Compound  Symmetry  System  Theory  Remark  Theoretical band gap [eV]
Mn2Pd3(101) slab  I4/mmm  9.0 Å thin film  hybrid DFT (HSE06)  not the ground state  0.0